First-principles data

We ran r2SCAN meta-GGA on a Cd-for-Pd substitution (5-fold site) in Ba$_2$PtPd$_3$Ga$_4$ (C222, No. 21) (sublattice concentration 1/9) and found that its density of states within about 0.4 eV of the Fermi level is 0.490 states/eV per atom. We ran AM05 on a neutral Mo vacancy (site 1 of 2) in BaMoO3 (R-3m) (30-atom cell) and found that its density of states within about 0.4 eV of the Fermi level is 0.404 states/eV per atom, its spin polarisation near the Fermi level is 16.62 % and its largest spin moment on one atom is 0.624 μB. We ran HSE06 hybrid DFT on a Zn-for-Cu substitution (site 4 of 5) in Pt$_6$Cu$_5$ (P1, No. 1) (sublattice concentration 1/15) and found that its density of states within about 0.4 eV of the Fermi level is 0.432 states/eV per atom. We ran OFR2 on a neutral Li-on-Nb antisite defect in LiBa$_3$Nb$_2$O$_9$ (P$\bar{3}$m1, No. 164) (simulation box of 30 atoms) and found that its density of states within about 0.4 eV of the Fermi level is 0.896 states/eV per atom. When La$_3$Tl$_4$Sn$_2$ (C2/m, No. 12) is calculated with DFT (PBEsol), the density of states within about 0.4 eV of the Fermi level is 0.356 states/eV per atom. We ran PBEsol+SOC on δ-AuSn and found that its density of states within about 0.4 eV of the Fermi level is 0.351 states/eV per atom. We ran vdW-DF-cx on WP2 (Cmc21) and found that its density of states within about 0.4 eV of the Fermi level is 0.184 states/eV per atom. We ran DFT-LDA on TiPdTe$_4$ (P$\bar{3}$m1, No. 164) and found that its density of states within about 0.4 eV of the Fermi level is 0.645 states/eV per atom.